Simulation summary

Task: estimate the r²SCAN result for Cd4ZnSeTe4 (I-4m2).
Answer: atomic volume 32.5 Å³ per atom

Q: What does SevenNet-l3i5 (machine-learned potential) give for BaLaZn2Si2 (P-3m1) (-1% biaxial strain in the (0001) plane)?
A: The strain-induced change in total energy is 1.586 meV atom⁻¹ and the average in-plane stress (σxx + σyy)/2 (tensile > 0) is -1.051 GPa.

Q: What does GGA-PBEsol give for BaSrCa2P2O (I4mm) (-0.5% uniaxial strain along [001])?
A: The calculated bandgap energy is 0.66 eV.

Task: estimate the GGA-PBEsol result for Mg4ZnCdAs4 (Cm).
Answer: calculated bandgap energy 0.34 eV

Q: What does MACE-MPA-0 (machine-learned potential) give for Ni2B (P-62m) (remark: without LO-TO splitting)?
A: The highest Γ-point phonon frequency is 518 cm-1.

Q: What does HSE06 give for Y2GeS (R-3m)?
A: The atomic volume is 23.5 Å³ per atom.

Task: estimate the GGA-PBEsol result for Ge2TeS2 (Cc).
Answer: mh* (harmonic average over directions) 0.693 m_0, G_VRH 4.41 GPa, modulus of elasticity (Hill average) 11.16 GPa, ν_VRH 0.264, polycrystalline longitudinal sound velocity 2.017 km s⁻¹ and isotropic aggregate VS 1.142 km s⁻¹

Q: What does GGA-PBEsol give for Ti5Rh (P4/mmm)?
A: The ΔHf is -0.27 eV/atom.

Task: estimate the r²SCAN result for Cd2MnS3 (P63mc) (+1% biaxial strain in the (11-20) plane) (remark: not the ground state).
Answer: magnetic moment 0.83 Bohr magnetons per atom

Q: What does r²SCAN give for BaCu2Ni (R3m)?
A: The basal-plane ρe-ph at 300 K is 9.282 uOhm cm, the c-axis resistivity due to electron-phonon scattering at 300 K is 45.28 uOhm cm, the λ is 0.247 and the electron mean free path at 300 K is 10.39 nm.

Q: What does rev-vdW-DF2 give for Ti2TaNbGe4As4 (I4mm)?
A: The atomic volume is 17.2 Å³ per atom.

Q: What does r²SCAN give for SrZrSi2O7 (Cmcm)?
A: The minimum optical phonon frequency ω_min at the Γ point (imaginary modes negative) is 70.81 cm-1, the mean high-frequency relative permittivity is 3.027 and the static refractive index n(0) averaged over directions is 1.740.

Task: estimate the SevenNet-0 (machine-learned potential) result for SnNb2O6 (C2/c) (-1.2% uniaxial strain along [100]).
Answer: strain-induced change in total energy 0.602 meV atom⁻¹ and uniaxial tensile stress (negative in compression) -1.224 GPa

Task: estimate the r²SCAN result for Sr2AuN (R-3m).
Answer: ΔHf -0.77 eV/atom

Task: estimate the WC result for BaSr3Mg2P4 (Cm) (remark: doubtful: it includes the strain energy of another functional's geometry).
Answer: ΔHf -1.05 eV/atom

Q: What does GGA-PBEsol give for Ga2AlBN4 (P-42m)?
A: The bulk elastic modulus is 226 GPa.